Within ωB97M-V/C-PCM//B3LYP-D4, Si-Si bond cleavage in Si(OH)3-SiH3 (a cluster model of silicon) by OH⁻ in aqueous solution (1 further explicit water, etchant at 1 mol/L, associative path) (remark: this method missed its lab check; with so few waters the separated reactants lie too high, so the etchant seems too reactive) is found to have a Gibbs energy barrier at 25 °C (largest rise from the reactants or any minimum reached first) of 41.4 kJ/mol and a log10 of the Eyring rate per bond in s⁻¹ (25 °C, 1 mol/L of etchant) of 5.5.
Within DLPNO-CCSD(T)/CBS//B3LYP-D4 plus ωB97M-V/SMD solvation, silicon–carbon bond scission by the OH⁻ ion in water for SiC or SiCO modeled as the cluster SiF3-CH2SiH3 (3 further explicit waters, etchant at 1 mol/L, associative path) (remark: this method missed its lab check) is found to have a Gibbs energy barrier at 25 °C (largest rise from the reactants or any minimum reached first) of 145.6 kJ/mol and a log10 of the Eyring rate per bond in s⁻¹ (25 °C, 1 mol/L of etchant) of -12.7.
the aqueous Si(OH)3-C(SiH3)3 + H3O⁺ acid hydrolysis reaction (Si–C cleavage, cluster model of SiC or SiCO) (3 further explicit waters, etchant at 1 mol/L, associative path) was studied in ωB97M-V/C-PCM//B3LYP-D4 (remark: this method missed its lab check; probably too high, as the hydronium must stay beside the bond), where its Gibbs energy barrier at 25 °C (largest rise from the reactants or any minimum reached first) equals 197.2 kJ/mol and its log10 of the Eyring rate per bond in s⁻¹ (25 °C, 1 mol/L of etchant) equals -21.8.
Within LC-ωPBE-D3(BJ)/SMD//B3LYP-D4, Si–Si scission by HF(aq) at SiHF-Si in a Si(100) cluster model (edge site, H-terminated Si10 cage) (3 further explicit waters, etchant at 1 mol/L, associative path) (remark: this method missed its lab check; B3LYP-D4 and ωB97M-V disagree, so the saddle may be misplaced) is found to have a Gibbs energy barrier at 25 °C (largest rise from the reactants or any minimum reached first) of 87.0 kJ/mol and a log10 of the Eyring rate per bond in s⁻¹ (25 °C, 1 mol/L of etchant) of -2.5.
Ge–O bond rupture in GeH3-OH on reaction with HCl in aqueous medium (3 further explicit waters, etchant at 1 mol/L, its parts already together, associative path) was studied in LC-ωPBE-D3(BJ)/SMD//B3LYP-D4 (remark: this method missed its lab check), where its Gibbs energy barrier at 25 °C (largest rise from the reactants or any minimum reached first) equals 26.4 kJ/mol and its log10 of the Eyring rate per bond in s⁻¹ (25 °C, 1 mol/L of preassociated etchant) equals 8.2.
the aqueous cleavage of the Si-Si bond of Si(OH)3-SiH3 (a cluster model of silicon) by F⁻ (6 further explicit waters, etchant at 1 mol/L, associative path) was studied in ωB97M-V/SMD//B3LYP-D4 (remark: this method missed its lab check), where its Gibbs energy barrier at 25 °C (largest rise from the reactants or any minimum reached first) equals 39.4 kJ/mol, its log10 of the Eyring rate per bond in s⁻¹ (25 °C, 1 mol/L of etchant) equals 5.9 and its log10 of the second-order Eyring rate constant per bond in L mol⁻¹ s⁻¹ (25 °C, dilute limit) equals 5.9.
Within ωB97M-V/C-PCM//B3LYP-D4, the aqueous cleavage of the Sb-O bond of Sb(OH)2-OSb(OH)2 (a cluster model of the native oxide of a III-V compound of Sb) by HF with H3O⁺ (3 further explicit waters, etchant at 1 mol/L, its parts already together, an alternative to the lowest path found, associative path) (remark: this method missed its lab check; rough, as a constrained structure stands in for a saddle) is found to have a Gibbs energy barrier at 25 °C (largest rise from the reactants or any minimum reached first) of 47.7 kJ/mol.
the aqueous cleavage of the Ge-O bond of Ge(OH)2F-OSiH3 (a cluster model of SiGe's oxide) by F⁻ (3 further explicit waters, etchant at 1 mol/L, associative path) was studied in ωB97M-V/SMD//B3LYP-D4 (remark: this method missed its lab check), where its Gibbs energy barrier at 25 °C (largest rise from the reactants or any minimum reached first) equals 55.5 kJ/mol, its log10 of the Eyring rate per bond in s⁻¹ (25 °C, 1 mol/L of etchant) equals 3.1 and its log10 of the second-order Eyring rate constant per bond in L mol⁻¹ s⁻¹ (25 °C, dilute limit) equals 7.2.